Calculated properties

compound, case, theory, remark, theoretical band gap Eg (counting any defect levels) [eV]
tetragonal P42/nmc HfO2 with Ca substituting 3.12% of the cation sites and charge-compensating vacancies on 1.56% of the O sites, "in-plane cell vectors of the polar phase's (001) plane scaled by -3% biaxial strain, own orientation of lowest energy, one special quasi-random Hf31CaO63 cell", HSE06 on r2SCAN+rVV10 geometries, not checked against measurements, 5.68
wurtzite AlN with 25% B on the cation sublattice, "σ = 0, single SQS configuration, Al36B12N48", HSE06, this method missed its lab check, 5.20